First-principles data

We ran r2SCAN+rVV10 on (001)-oriented polar orthorhombic ZrO₂ (space group Pca2_1) between short-circuited (110)-oriented tungsten electrodes (8 cation planes thick, bcc W strained to fit the film, abrupt single-domain model, polarization counted from cubic fluorite, polarized from bottom to top, with one O moved from the film's outermost layer into the electrode at the top interface, one per 80 Å², neutral cell, planes counted from the interface that the polarization points away from) (remark: not checked against measurements) and found that its Fermi-level-referenced band shift from the defect at cation plane 7 is -0.23 eV and its Fermi-level-referenced band shift from the defect at cation plane 8 is -0.09 eV.